Simulation summary

| Formula | System | Method | Remark | Result |
|---|---|---|---|---|
| amorphous InGaZnO4 with a low mass density of 5.53 g cm⁻³ | Zn atom (bonded to 4 O; 3.42 Å from the defect) at an O vacancy holding one H (charge -1; as H on metal; the missing O was bonded to 1 Ga and 2 Zn; nearest metals Ga at 1.6 Å, Zn at 2.4 Å, Zn at 2.8 Å, Zn at 3.3 Å and Ga at 3.3 Å) | LAK on r²SCAN geometries | such values missed their lab check; a learned potential made the glass; metals trap two of the electrons, and in HSE06 such forms are almost never as stable as charge +1 | nuclear quadrupole coupling constant C_Q of ⁶⁷Zn 29.5 MHz |
| a parallel bilayer of H-MoTe2 in AbA BcB stacking | under a vertical pressure of 8 GPa, sites lettered from the bottom, anions in capitals | LDA | not checked against measurements | d_int (distance between the layers' facing atomic planes) 2.802 angstrom; out-of-plane potential difference (top minus bottom, in vacuum) -138.0 mV; wavenumber of the rigid-layer shear mode 33.8 cm⁻¹; interlayer breathing frequency ωLB in the rigid-layer model 53.3 cm⁻¹; VB1–VB2 splitting at K 194 meV; change in average atomic-site electrostatic potential from the bottom layer to the top layer -128.7 mV |